Computed values

crystal & space group & theory & result \\
\hline
monoclinic ZnGa$_{2}$TeO$_{6}$ & No. 15 & r2SCAN shifted to the HSE06 gap & refractive index extrapolated to infinite wavelength 2.03; electronic dielectric constant 4.13; index of refraction n for 589 nm light 2.09; long-wavelength birefringence 0.101; refractive-index anisotropy at 589 nm 0.112; Abbe number (ν$_{d}$) 26 \\
monoclinic K$_{3}$PrTm$_{2}$Te$_{6}$ & No. 12 & r2SCAN+rVV10 shifted to the HSE06 gap & refractive index extrapolated to infinite wavelength 2.49; electronic dielectric constant 6.22; index of refraction n for 589 nm light 2.79; long-wavelength birefringence 0.177; refractive-index anisotropy at 589 nm 0.319; E$_{onset}$ (direct absorption, α = 1/μm) 2.82 eV \\
trigonal Ra$_{3}$HgNb$_{2}$O$_{9}$ & No. 164 & r2SCAN shifted to the HSE06 gap & refractive index extrapolated to infinite wavelength 2.16; electronic dielectric constant 4.69; index of refraction n for 589 nm light 2.23; long-wavelength birefringence 0.018; refractive-index anisotropy at 589 nm 0.019; Abbe number (ν$_{d}$) 26 \\
tetragonal Cs$_{2}$GaF$_{5}$ & No. 123 & r2SCAN shifted to the HSE06 gap & refractive index extrapolated to infinite wavelength 1.44; electronic dielectric constant 2.08; index of refraction n for 589 nm light 1.45; long-wavelength birefringence 0.004; refractive-index anisotropy at 589 nm 0.005; Abbe number (ν$_{d}$) 89 \\